Q: What does DFT (r2SCAN) give for hexagonal Y$_{2}$CuAl$_{3}$ (space group P6$_{3}$/mmc)?
A: The reflectance (450 nm) is 53 %, the reflectance (550 nm) is 54 %, the reflectance (633 nm) is 54 % and the reflectance (650 nm) is 55 %.

Task: estimate the r2SCAN+SOC result for triclinic lithium aluminum molybdate (space group P$\bar{1}$).
Answer: valence spin splitting 0.00 meV, valence spin splitting coefficient α 0.00 eV Å, conduction spin splitting 0.00 meV and conduction spin splitting coefficient α 0.00 eV Å

Q: What does DFT (r2SCAN) give for cubic Cs$_{3}$Pb$_{4}$F$_{12}$ (space group Im$\bar{3}$m)?
A: The states at Fermi level with spin-orbit coupling is 0.15 per eV per atom.

Task: estimate the r2SCAN+U result for cubic Ba$_{2}$TaWO$_{6}$ (space group Fm$\bar{3}$m).
Answer: elastic constant (C11) 348 GPa, elastic constant (C12) 85.4 GPa and elastic constant (C44) 77.7 GPa

Task: estimate the DFT (r2SCAN) result for monoclinic Zn$_{3}$Al$_{24}$O$_{40}$ (space group Cm).
Answer: electrons per atom (filled shells, Zn 3d) 9.9, band centre from the Fermi level (filled shells, Zn 3d) -4.16 eV, electrons per atom (filled shells, Al 3p) 0.7, band centre from the Fermi level (filled shells, Al 3p) -4.17 eV, electrons per atom (filled shells, O 2p) 5.2 and band centre from the Fermi level (filled shells, O 2p) -3.07 eV

Q: What does DFT (r2SCAN) give for orthorhombic Mn$_{3}$Pd$_{3}$Pt$_{2}$ (space group Cmmm)?
A: The states at the Fermi level per eV per atom of its element (Mn 3d) is 0.19, the states at the Fermi level per eV per atom of its element (Pd 4d) is 0.37 and the states at the Fermi level per eV per atom of its element (Pt 5d) is 0.41.

Q: What does DFT (r2SCAN) give for NbWMn4 (space group P-3m1)?
A: The formation energy is 0.0 eV/atom.

Q: What does DFT (r2SCAN) give for trigonal ordered Mg$_{0.2}$Zn$_{0.8}$S (space group P3m1)?
A: The mean Bader basin volume (Mg) is 6.1 Å³, the mean Bader basin volume (Zn) is 13.2 Å³ and the mean Bader basin volume (S) is 28.6 Å³.

Q: What does r2SCAN+rVV10 give for orthorhombic Ba$_{2}$CuHfS$_{5}$ (space group Cmc2$_{1}$)?
A: The formation energy is -1.8 eV/atom.

Task: estimate the r2SCAN shifted to the HSE06 gap result for rhombohedral AgBi(SO$_{4}$)$_{2}$ (space group R$\bar{3}$).
Answer: refractive index at 589 nm (across c) 1.86 and refractive index at 589 nm (along c) 1.88

Q: What does r2SCAN+rVV10 give for rhombohedral La$_{8}$NTe$_{3}$S$_{3}$ (space group R$\bar{3}$m)?
A: The shear modulus is 33.9 GPa, the Young's modulus is 86.2 GPa, the Poisson ratio is 0.27, the density is 5.89 g/cm³, the hydrostatic bulk modulus is 63.1 GPa and the universal anisotropy index is 1.4.

Q: What does DFT (r2SCAN) give for orthorhombic NaGa(SeO$_{3}$)$_{2}$ (space group Pnma)?
A: The electron mass (along b) is 0.48 m_e, the electron mass (along c) is 0.78 m_e and the electron mass (along a) is 1.5 m_e.

Task: estimate the DFT (r2SCAN) result for orthorhombic CrRh$_{2}$Al$_{8}$ (space group Immm).
Answer: field gradient Vzz (Cr) -2.46 ×10²¹ V/m², field gradient's asymmetry (Cr) 0.33, quadrupole coupling size (Cr) 8.94 MHz, highest NQR line (Cr) 4.55 MHz, field gradient Vzz (Rh) -6.44 ×10²¹ V/m² and field gradient's asymmetry (Rh) 0.68

Q: What does DFT (r2SCAN) give for tetragonal Zr$_{8}$NiCu$_{3}$ (space group P4/mmm)?
A: The field gradient Vzz (Ni) is -2.75 ×10²¹ V/m², the field gradient's asymmetry (Ni) is 0.00, the quadrupole coupling size (Ni) is 10.8 MHz and the highest NQR line (Ni) is 5.38 MHz.

Task: estimate the DFT (r2SCAN) result for orthorhombic Sr$_{3}$Ca$_{4}$Sn$_{3}$N$_{2}$ (space group Cmmm).
Answer: states at the Fermi level 0.11 per eV per atom

Task: estimate the DFT (r2SCAN) result for Sc2RhPd5 (space group Pbam).
Answer: states at the Fermi level per eV per atom of its element (Sc 3d) 0.40, states at the Fermi level per eV per atom of its element (Rh 4d) 1.65 and states at the Fermi level per eV per atom of its element (Pd 4d) 0.57

Task: estimate the DFT (r2SCAN) result for tetragonal Sr$_{2}$Ta$_{2}$O$_{5}$N (space group P4/mmm).
Answer: reflectance (450 nm) 9 %, reflectance (550 nm) 6 %, reflectance (633 nm) 3 % and reflectance (650 nm) 5 %

Q: What does r2SCAN+U give for triclinic KAg$_{2}$NpCl$_{8}$ (space group P$\bar{1}$)?
A: The nearest neighbours (Ag–Cl) is 2.46 Å, the nearest neighbours (Np–Cl) is 2.62 Å and the nearest neighbours (K–Cl) is 3.21 Å.

Q: What does DFT (r2SCAN) give for Na2CuGaF7 (space group C2/c)?
A: The volume is 12 Å³/atom.

Q: What does r2SCAN+rVV10 give for tetragonal Cs$_{2}$NbCl$_{4}$F$_{2}$ (space group I4/mmm)?
A: The energy above hull is 0.0 meV/atom, the cohesive energy is 4.20 eV/atom and the density is 3.50 g/cm³.

Q: What does DFT (r2SCAN) give for Cs2U3O8(TeO3)2 (space group P-1)?
A: The elastic constant (C45) is 3.9 GPa, the elastic constant (C46) is 2.6 GPa and the elastic constant (C56) is 9.1 GPa.

Task: estimate the r2SCAN+U result for Sr3Co2O5Cl2 (space group Imm2).
Answer: hole mass (along a) 0.62 m_e and hole mass (along c) 2.1 m_e

Q: What does DFT (r2SCAN) give for orthorhombic Zr$_{3}$IrC (space group Cmcm)?
A: The resistivity times mean free path along worst axis is 32.3 ×10⁻¹⁶ Ω m².

Task: estimate the r2SCAN+U+rVV10 result for tetragonal Cs$_{2}$RbMn$_{2}$Cl$_{7}$ (space group I4/mmm).
Answer: formation energy -2.0 eV/atom

Task: estimate the DFT (r2SCAN) result for rhombohedral tricalcium tellurate (space group R3).
Answer: elastic constant (C15) 11.1 GPa

Q: What does DFT (r2SCAN) give for ErAlGe (space group Cmcm)?
A: The unscreened plasma energy of free electrons is 4.32 eV, the least unscreened plasma energy over polarisations is 3.48 eV, the lowest plasmon is 15.82 eV, the sunlight absorbed by an opaque piece is 45 %, the daylight through a 10 nm film is 21 % and the width of hyperbolic range is 0.00 eV.

Task: estimate the r2SCAN+rVV10 result for triclinic Lu$_{6}$CoBr$_{10}$ (space group P$\bar{1}$).
Answer: other spins edge below the valence band top 0.11 eV and other spins edge above the conduction band bottom 0.99 eV

Q: What does DFT (r2SCAN) give for tetragonal MgTaN$_{2}$ (space group I4$_{1}$/amd)?
A: The quadrupole coupling size (Ta) is 731 MHz, the highest NQR line (Ta) is 157 MHz, the field gradient Vzz (N) is 1.53 ×10²¹ V/m², the field gradient's asymmetry (N) is 0.15, the quadrupole coupling size (N) is 0.754 MHz and the highest NQR line (N) is 0.594 MHz.

Task: estimate the DFT (r2SCAN) result for hexagonal lutetium sesquioxide.
Answer: mean Bader basin volume (Lu) 11.9 Å³ and mean Bader basin volume (O) 13.2 Å³

Task: estimate the r2SCAN+U+rVV10 result for tetragonal NiCl$_{2}$F$_{2}$ (space group P4/mbm).
Answer: net magnetic moment 0.0 μB/atom

Task: estimate the DFT (r2SCAN) result for Zr6WGa2 (space group P-62m).
Answer: elastic constant (C11) 176 GPa, elastic constant (C12) 76.8 GPa, elastic constant (C13) 101 GPa, elastic constant (C33) 114 GPa and elastic constant (C44) 65.4 GPa

Task: estimate the DFT (r2SCAN) result for triclinic Li$_{2}$Al$_{2}$Si$_{4}$O$_{11}$(OH)$_{2}$·H$_{2}$O (space group P1).
Answer: mean Bader basin volume (Li) 3.1 Å³, mean Bader basin volume (Al) 3.6 Å³, mean Bader basin volume (H) 2.6 Å³, mean Bader basin volume (Si) 2.7 Å³ and mean Bader basin volume (O) 17.9 Å³